[r²SCAN] La₂Zn₂AsSbO₂ [P4mm]: lowest optical phonon at the zone centre (negative if imaginary) = 57.39 cm⁻¹
[HSE] Zr2Al [P-62m]: lowest optical phonon at the zone centre (negative if imaginary) = 156.5 cm⁻¹
[r²SCAN] CuAgHgSnS₄ [I4̄], (001)-plane biaxial strain: +0.75%: lowest optical phonon at the zone centre (negative if imaginary) = 32.59 cm⁻¹
[GGA-PBEsol] AgCu₂PS₄ [Pmn2₁]: lowest optical phonon at the zone centre (negative if imaginary) = 40.75 cm⁻¹
[r²SCAN] MgHg₃S₂Te₂ [Pm], (001)-plane biaxial strain: -0.8%: lowest optical phonon at the zone centre (negative if imaginary) = 11.35 cm⁻¹
[r²SCAN] NbRuRhGa [F-43m]: lowest optical phonon at the zone centre (negative if imaginary) = 141.2 cm⁻¹
[r²SCAN] MgAg₂SiTe₄ [I4̄]: lowest optical phonon at the zone centre (negative if imaginary) = 26.72 cm⁻¹, lattice thermal conductivity across the c axis at 300 K = 1.034 W/(m K)
[GGA-PBEsol] CaRuAs [P-6m2]: lowest optical phonon at the zone centre (negative if imaginary) = 124.1 cm⁻¹
[PET-OMat-S (machine-learned potential)] CaPb₂SnTe₄ [P2/m], +2.4% uniaxial deformation along [001]: lowest optical phonon at the zone centre (negative if imaginary) = -26.28 cm⁻¹
[HSE] KAuSe [Cmcm]: lowest optical phonon at the zone centre (negative if imaginary) = 18.64 cm⁻¹
[r²SCAN] ordered In₀.₅Al₀.₅P [I4̄2d], (001) biaxial strain, ε_∥ = +3%, ε_⊥ = 0: lowest optical phonon at the zone centre (negative if imaginary) = 89.59 cm⁻¹
[r²SCAN] Be₂SnGeAs₄ [I4̄], (001) biaxial strain, ε_∥ = +2%, ε_⊥ = 0: lowest optical phonon at the zone centre (negative if imaginary) = 94.63 cm⁻¹